compound & system & method & volume per cation site (at the transition state) [Å³] & calculated band gap (at the transition state) [eV] \\
\hline
polar orthorhombic (Pca21) ZrO2 with Ga on 3.12% of the cation sites and Nb on 3.12% of the cation sites & stress-free, one quasi-random Zr30GaNbO64 cell, uniform polarization reversal through the tetragonal structure & r2SCAN+rVV10 & 33.91 & 3.76 \\